Calculated properties

Pr2(CN2)NBr (No. 65) was studied in HSE06, where its formation enthalpy equals -1.29 eV atom⁻¹.
CaAl2As2O7 (No. 155) was studied in r²SCAN, where its total magnetic moment per atom equals 0.00 μB per atom.
Within PBEsol, CeB4 (2 2 1) (No. 127) is found to have a surface energy per unit area of 2.20 J m⁻².
MgSiO3 (No. 15) was studied in HSE06, where its theoretical direct band gap equals 6.20 eV. As measured, MgSiO3 (enstatite, Pbca) has a band gap of 8.8 eV (300 K, normal-incidence specular reflectance).
La3NdHf4O14 (R-3m) was studied in r²SCAN, where its D_calc equals 8.02 g/cc and its energy relative to the most stable decomposition products equals 0 meV per atom.
RbSm2CuSe4 (1 1 0) (No. 63) was studied in r²SCAN, where its surface energy per unit area equals 0.52 J m⁻².
Within r²SCAN, AgRhTe4 (No. 10) is found to have a total magnetic moment per atom of 0.00 μB per atom.
A neutral C vacancy in TiMo2AlC2 (P63/mmc) was studied in r²SCAN, where its total magnetic moment change ΔM upon vacancy formation equals 0.00 μB.
The P interstitial in ordered MgSe0.5S0.5 (No. 115) was studied in the study of a defect (r²SCAN, against HSE06's band edges), where its defect formation enthalpy at mid-gap EF under the growth conditions most favourable to the defect equals 3.08 eV and its interstitial E_f at EF = Eg/2 (elemental chemical potential) equals 3.08 eV.
double perovskite Sr2ScNbO6 (No. 14) was studied in r²SCAN, where its formation enthalpy equals -3.43 eV atom⁻¹.
SrCaMgWO6 (No. 7) was studied in r²SCAN, where its D_calc equals 5.98 g/cc, its energy relative to the most stable decomposition products equals 12 meV per atom and its atomization energy per atom equals 6.06 eV atom⁻¹.
Within r²SCAN+D4, Tm3N2 (No. 164) is found to have an average volume per atom of 16.9 Å³/atom.
A neutral Nb vacancy in PrNb2Ir2 (No. 139) (Nb-rich) was studied in r²SCAN, where its energy of formation equals 1.96 eV.
In7Ga24TiN32 (P-43m) was studied in r²SCANh, where its formation enthalpy equals -0.51 eV atom⁻¹.
TiTa2 (No. 139) was studied in r²SCAN, where its bulk elastic modulus equals 155 GPa.
The H interstitial in InGa2As3 (No. 9) was studied in r²SCAN, where its V(host + one H atom) − V(host) equals 19.8 Å³ and its difference in total cell magnetic moment (with minus without one interstitial H atom) equals 0.00 μB.
The Be interstitial in ordered In0.5Al0.5N (No. 26) was studied in a hydrogen-like model (on r²SCAN's band mass) (remark: a hydrogen-like estimate), where its donor depth below Ec equals 0.03 eV and its deepest defect transition level, from the nearer of the VBM and CBM equals 0.11 eV.
Within G0W0 with the Bethe-Salpeter equation (from r²SCAN), Cs2Ag2ZrTe4 (No. 21) (remark: estimated for the indirect exciton, with the direct one at 2.50 eV) is found to have a theoretical optical energy gap from BSE on top of G0W0 of 2.14 eV.
ScPd5Te (No. 123) was studied in r²SCAN, where its bulk elastic modulus equals 136 GPa.
Interstitial F in Co9Si4B2 (I-42m) was studied in r²SCAN, where its V(host + one F atom) − V(host) equals 7.1 Å³ and its difference in total cell magnetic moment (with minus without one interstitial F atom) equals 1.87 μB.
Within PBEsol, CoGaGe2 (No. 63) is found to have a bulk elastic modulus of 120 GPa.
Y2IrO6 (No. 14) was studied in r²SCAN (remark: with spin-orbit coupling), where its energy relative to the most stable decomposition products equals 43 meV per atom.
Within r²SCAN+rVV10, ordered ZnTe0.25S0.75 (No. 215) is found to have a D_calc of 4.71 g/cc, an energy relative to the most stable decomposition products of 55 meV per atom and an atomization energy per atom of 3.10 eV atom⁻¹.
Within vdW-DF-cx, YFeSi (No. 129) is found to have a surface energy γ of the lowest-energy face in its most stable termination of 0.92 J m⁻² and a work function of the most stable termination of the lowest-energy surface of 2.87 eV.